cubic CaYAgZn (F4̄3m)
functional: HSE06
remark: doubtful: it includes the strain energy of another functional's geometry
ΔE_f: -0.27 eV per atom

tetragonal Sr₄CuAu (P4/mmm)
functional: PBEsol
ΔE_f: -0.18 eV per atom

orthorhombic Mo₂PtNi (Pmm2)
functional: HSE06
ΔE_f: -0.11 eV per atom

trigonal Cs₂KCl₃ (P3̄m1)
functional: PET-MAD-S 1.6 (machine-learned potential)
ΔE_f: -2.25 eV per atom